Simulation summary

Crystal, Case, Method, Remark, "FM slab spin moment difference, coated minus uncoated [μB per molecule]"
clean Co(0001) single-crystal surface, "ordered monolayer of the thiol C4H10S (R-SH → RS* + ½ H2, R = butyl), 5.44 molecules/nm², 2 per cell", r²SCAN+rVV10 on rev-vdW-DF2 geometries, not checked against measurements; uncertain by about 0.2 μB, 0.1